{"compound": "Pt(acac)2/Pt(111)", "system": "acac: acetylacetonate", "method": "rev-vdW-DF2", "minimum Pt-Pt bond length between adsorbate and surface [Å]": 2.87, "shortest C–Pt bond length between adsorbate and surface [Å]": 2.24, "largest C-C bond length inside the adsorbate [Å]": 1.50, "max. Pt-O bond length (adsorbate) [Å]": 2.00, "d_C–O of the adsorbed species [Å]": 1.27}